Calculated properties

tetragonal Ba$_{2}$PbHf$_{3}$O$_{9}$ (P4/mmm) / DFT (r2SCAN) / computed smallest direct gap: 3.845 eV